DFT results

Compound	Symmetry	Method	Calculated electronic band gap [eV]
MgSbSe2I	C2/m	HSE06	1.91